When interstitial H (charge 0; with a neutral H atom or a hole on O) in amorphous In-Zn oxide (In:Zn = 2:1) is calculated with LAK on r2SCAN geometries (remark: not checked against measurements; a learned potential made the glass; such forms are almost never the stable ones; most sites ionize in HSE06), the standard deviation of the whole ESR pattern from In, Ga and H hyperfine splittings (mean over 4 sites) is 20.4 mT, the standard deviation of the whole ESR pattern from In, Ga and H hyperfine splittings (lowest of 4 sites) is 17.3 mT, the standard deviation of the whole ESR pattern from In, Ga and H hyperfine splittings (highest of 4 sites) is 25.9 mT and the scatter (1σ) of the standard deviation of the whole ESR pattern from In, Ga and H hyperfine splittings (over 4 sites) is 3.8 mT.
We ran rev-vdW-DF2 on r2SCAN+rVV10 geometries on Cr adatom on freestanding 1H-MoS2 (monolayer) with one Mo atom substituted by Nb (remark: not checked against measurements; assumes that the spin changes freely) and found that its barrier to pass through the sheet from where it lands is 3.39 eV.